{"formula": "U2CoPtGa", "sg": "Pmc21", "xc": "r2SCAN", "net moment [μB/atom]": 0.55}
{"formula": "SnV₂PtS₈", "sg": "P2/m", "xc": "optB86b-vdW", "net moment [μB/atom]": 0.15}